First-principles data

MgCd2ZnS4 [R3m]; GAM; CBM effective mass: 0.20 m_0
BaCa$_{2}$Pb$_{3}$S$_{6}$ (barium calcium lead sulfide) [C2/m]; hybrid DFT (HSE06); calculated band gap: 2.35 eV